DFT results

formula, space group, theory, density [g/cm³], cohesive energy [eV/atom]
Na₂CrMn₃As₃, "C2/c, no. 15", DFT-r2SCAN, 4.59, 3.19